DFT results

[HSE06 on r2SCAN+rVV10 geometries] zinc blende AlN:As with As on 4.17% of anion sites, stress-free, Al48N46As2 cell (remark: not checked against measurements): valence band offset relative to the wurtzite phase (anion-aligned) = -0.02 eV, conduction-band offset relative to the wurtzite phase, aligned at the anions = -1.31 eV
[LAK on r2SCAN geometries] amorphous indium gallium zinc oxide with an atomic ratio of In:Ga:Zn = 5:1:6, Zn atom (bonded to 4 O; 2.58 Å from the defect) at interstitial H (charge -1; as a hydroxyl; nearest metals Zn at 2.6 Å, In at 2.7 Å, Ga at 2.8 Å, In at 2.9 Å and In at 2.9 Å) (remark: such values missed their lab check; a learned potential made the glass; it may ionize in a larger cell; metals trap two of the electrons, and in HSE06 such forms are almost never as stable as charge +1): ⁶⁷Zn C_Q = -19.4 MHz
[RPBE//r2SCAN+rVV10] anatase TiO2(001) fluorinated with 4.7 terminal F nm⁻², with 4.7 O nm⁻² each exchanged for 2 F, reaction O(surface) + 2 HF(g) → 2 F(surface) + H2O(g), 1.28 nm² cell (remark: not checked against measurements; a rebuilt layer, which a real surface needn't reach): mean energy of reaction for building up this coverage from zero = -0.87 eV, mean reaction energy between 3.1 nm⁻² and this coverage = -0.99 eV
[r2SCAN] W (Im-3m), ordered alloy with Sc on 1 of 16 W sites, neutral W15Sc cell of symmetry Pm-3m, in tension along [100], other stresses relaxed: length of the most stretched W–W bond at 0% tensile strain = 3.207 angstrom, length of the most stretched W–W bond at 1% tensile strain = 3.242 angstrom, length of the most stretched W–W bond at 2.5% tensile strain = 3.294 angstrom, length of the most stretched W–W bond at 5% tensile strain = 3.383 angstrom, length of the most stretched W–W bond at 7.5% tensile strain = 3.475 angstrom, length of the most stretched W–W bond at 10% tensile strain = 3.569 angstrom
[rev-vdW-DF2] the reaction 1/2 [Cu(iPr-amd)]2(g) + 1/2 N2O(g) → Cu(s) + CH3CH(CH3)NC(CH3)NC(CH3)CH3(g) + 1/2 N2(g) + 1/2 H2O(g), iPr-amd: N,N'-diisopropylacetamidinate (remark: this method missed its lab check, putting depositions too far uphill): ΔE_elec of reaction = -0.84 eV, Gibbs free energy of reaction at 200 °C and 1 bar partial pressure of each gas = -1.87 eV, Gibbs free energy of reaction at 300 °C and 1 bar partial pressure of each gas = -2.07 eV, Gibbs free energy of reaction at 400 °C and 1 bar partial pressure of each gas = -2.26 eV
[ωB97M-V/SMD//B3LYP-D4] F⁻ attack on a Sc(OH)F(H2O)-NHSc(OH)2(H2O) cluster representing ScN with Sc–N bond rupture in aqueous medium, 3 further explicit waters, etchant at 1 mol/L, a path on which the metal first binds the new group (remark: this method missed its lab check; the metal has fewer neighbors than in many solids, so may react far more easily than its film; the metal may hold too few waters; ωB97M-V's barriers on metals are below measured ones; forms with a further bridge, which can be much lower, were left out): effective activation Gibbs energy at 25 °C (maximum rise above the lowest preceding minimum, reactants included) = 46.5 kJ/mol, log10 of the per-bond transition state theory rate in s⁻¹ at 25 °C in 1 M etchant = 4.6
[RPBE-D3//r2SCAN+rVV10] CoCp(CO)2 adsorbed on a free monolayer of h-BN, coverage 0.74 per nm², intact (remark: not checked against measurements): adsorption energy, defined as E(adsorbate/surface) − E(surface) − E(free adsorbate) = -0.47 eV
[ωB97M-V//ωB97X-D3(BJ)] gas-phase dissociative ionization e⁻ + BMe2(NC4H8) → BMe(NC4H8)⁺ + CH3 + 2 e⁻, ligand: pyrrolidino (remark: not checked against measurements): minimum energy thermochemically required for the reaction at 0 K = 9.83 eV